## TaMo₂B₂ (P4/mbm, #127)
WC results
computed E_gap: 0.00 eV